Computed values

the Ni adatom on Ni/Si-terminated fluorite NiSi2(331), ideal cut, lowest-energy termination by PBEsol + transition-state theory with r2SCAN vibrations (remark: the same calculation in r2SCAN missed its lab check on pure metals' adatoms; which defect holds an off-stoichiometry is unsure; a lower path may exist; this ideal face wouldn't be stable in equilibrium) → base-10 logarithm of the surface mass-transport coefficient δD in cm³ s⁻¹ in the [-110] direction at 100 °C, stoichiometric material -44.8, base-10 logarithm of the surface mass-transport coefficient δD in cm³ s⁻¹ in the [-110] direction at 300 °C, stoichiometric material -32.4, base-10 logarithm of the surface mass-transport coefficient δD in cm³ s⁻¹ in the [-110] direction at 400 °C, stoichiometric material -29.0